At the HSE06 on r²SCAN geometries level, an H atom (neighbours Zn at 1.87 Å (which has 3 O), In at 2.00 Å (5 O); nearest O at 2.38 and 2.55 Å) at an O vacancy with one H 2.1 Å away (charge -1; as H on metal; the missing O was bonded to 2 In and 2 Zn; the metals nearest to the vacant site are In at 1.4 Å, Zn at 2.2 Å, Zn at 2.6 Å, Zn at 2.7 Å and In at 2.7 Å) in In-Ga-Zn oxide (amorphous, 5:1:6 metal atomic ratio) (remark: such values missed their lab check, which had only other elements; a learned potential made the glass; the structure isn't a minimum in HSE06; it may ionize in a larger cell; metals trap two of the electrons, and in HSE06 such forms are almost never as stable as charge +1) shows a ²H quadrupole coupling C_Q (eQV_zz/h) of 0.041 MHz and a η (EFG) of 0.13. According to LAK on r²SCAN geometries, an H atom (neighbours In at 1.71 Å (which has 4 O); nearest O at 2.51 and 2.81 Å) at an O vacancy with one H 2.8 Å away (charge -1; as H on metal; the missing O was bonded to 4 In; the metals nearest to the vacant site are In at 1.7 Å, In at 2.0 Å, In at 2.2 Å, In at 2.4 Å and Ga at 3.4 Å) in In-Ga-Zn oxide (amorphous, 3:2:1 metal atomic ratio) (remark: such values missed their lab check, which had only other elements; a learned potential made the glass; it may ionize in a larger cell; metals trap two of the electrons, and in HSE06 such forms are almost never as stable as charge +1) has a ²H quadrupole coupling C_Q (eQV_zz/h) of 0.065 MHz and a η (EFG) of 0.02. At the HSE06 on r²SCAN geometries level, an H atom (neighbours In at 1.75 Å (which has 3 O), In at 2.23 Å (6 O); nearest O at 2.38 and 2.46 Å) at interstitial H (charge -1; as H on metal; nearest metals In at 1.7 Å, In at 2.2 Å, In at 2.6 Å, In at 2.8 Å and In at 2.9 Å) in amorphous In2O3 (remark: such values missed their lab check, which had only other elements; a learned potential made the glass; usually not the lowest form at this charge) shows a ²H quadrupole coupling C_Q (eQV_zz/h) of 0.063 MHz and a η (EFG) of 0.13. At the LAK on r²SCAN geometries level, an H atom (neighbours Ga at 1.68 Å (which has 4 O), Ga at 1.79 Å (4 O); nearest O at 2.43 and 2.60 Å) at an O vacancy holding two H (charge +2; as one H on metal and a hydroxyl; the missing O was bonded to 3 Ga; nearest metals Ga at 1.9 Å, Ga at 2.0 Å, Ga at 2.1 Å, Zn at 3.0 Å and Ga at 3.1 Å) in amorphous Ga-Zn-O with Ga:Zn = 5:1 (remark: such values missed their lab check, which had only other elements; a learned potential made the glass) shows a ²H quadrupole coupling C_Q (eQV_zz/h) of 0.073 MHz and a η (EFG) of 0.35. At the DFT (r2SCAN) level, an H atom (of a hydroxyl; nearest O at 0.992 and 1.75 Å; its O has Zn at 2.04 Å (which has 5 O), In at 2.23 Å (5 O), In at 2.36 Å (6 O)) at interstitial H (charge +1; as a hydroxyl; nearest metals Zn at 2.4 Å, In at 2.6 Å, Zn at 2.7 Å, In at 2.7 Å and In at 2.8 Å) in amorphous In-Zn oxide (In:Zn = 5:1) (remark: such values missed their lab check, which had only other elements; a learned potential made the glass) shows a ²H quadrupole coupling C_Q (eQV_zz/h) of 0.211 MHz and a η (EFG) of 0.04. According to LAK on r²SCAN geometries, an H atom (of a hydroxyl; nearest O at 0.976 and 2.65 Å; its O has Ga at 2.01 Å (which has 5 O), Zn at 2.02 Å (5 O), Ga at 2.21 Å (5 O); H at 1.83 Å) at two interstitial H from a split H2 (charge 0; as one H on metal and a hydroxyl; the metals nearest to either H are Zn at 1.6 Å, Ga at 2.4 Å, Zn at 2.5 Å, Ga at 2.6 Å and Zn at 2.7 Å) in a-InGaZnO4 (low density, 5.53 g/cc) (remark: such values missed their lab check, which had only other elements; a learned potential made the glass) has a ²H quadrupole coupling C_Q (eQV_zz/h) of 0.267 MHz and a η (EFG) of 0.02. According to LAK on r²SCAN geometries, an H atom (neighbours In at 1.82 Å (which has 5 O), In at 1.87 Å (5 O); nearest O at 2.56 and 2.72 Å) at interstitial H (charge -1; as H on metal; nearest metals In at 1.8 Å, In at 1.9 Å, Zn at 2.6 Å, In at 3.2 Å and Zn at 3.5 Å) in amorphous In-Zn oxide (In:Zn = 2:1) (remark: such values missed their lab check, which had only other elements; a learned potential made the glass; usually not the lowest form at this charge) has a ²H quadrupole coupling C_Q (eQV_zz/h) of 0.081 MHz and a η (EFG) of 0.11. According to DFT (r2SCAN), an H atom (neighbours Zn at 1.61 Å (which has 3 O), Zn at 1.67 Å (3 O); nearest O at 2.75 and 2.76 Å) at interstitial H (charge -1; as H on metal; nearest metals Zn at 1.6 Å, Zn at 1.7 Å, Ga at 3.3 Å, Zn at 3.4 Å and Zn at 3.5 Å) in amorphous Ga-Zn-O with Ga:Zn = 1:5 (remark: such values missed their lab check, which had only other elements; a learned potential made the glass; usually not the lowest form at this charge; includes a lasting rearrangement of the glass) has a ²H quadrupole coupling C_Q (eQV_zz/h) of 0.068 MHz and a η (EFG) of 0.50.